| formula | symmetry | method | static dielectric constant κ |
|---|---|---|---|
| KSnBr3 | R3c, No. 161 | r²SCAN | 10.7 |